[GGA-PBEsol] CuSnO3 [R32]: electronic density of states near the Fermi level (within about 0.2 eV) = 0.505 states/eV per atom, degree of spin polarisation around EF = -96.69 %, maximum site-projected spin moment = 0.618 Bohr magnetons